Calculated properties

formula & space group & system & functional & remark & binding energy of the complex (positive if association is favoured) [eV] \\
\hline
hexagonal Ru & P63/mmc, no. 194 & substitutional-interstitial Mn-H pair (Mn on the Ru site), supercell of 96 sites, pair distance 1.91 Å, 4 shared host neighbours, H with 5 neighbouring Ru & PBEsol on rescaled r2SCAN geometries & not checked against measurements; the functionals find different magnetic states & 0.113 \\
cubic Al & Fm-3m, no. 225 & substitutional-interstitial Mn-O pair (Mn on the Al site), supercell of 108 sites, pair distance 3.41 Å, 2 shared host neighbours, O with 4 neighbouring Al & RPBE on rescaled r2SCAN geometries & not checked against measurements; may not be converged with the k-mesh & -0.016 \\